Calculated properties

reaction O2* → 2 O* on Ru(0001) precovered with 1.3 chd per nm², 1.59 nm² cell, chd: 1,3-cyclohexadiene
functional: harmonic transition-state theory on optB88-vdW//rev-vdW-DF2
remark: the same calculation in rev-vdW-DF2 missed its lab check on clean surfaces' barriers; an adsorbed state may be short-lived; the search may have missed a lower arrangement of the layer; the saddle is mainly another motion than the bond's breaking
decadic logarithm of the forward rate coefficient in s⁻¹ at 200 °C: 12.6
decadic logarithm of the forward rate coefficient in s⁻¹ at 300 °C: 12.6
decadic logarithm of the forward rate coefficient in s⁻¹ at 400 °C: 12.6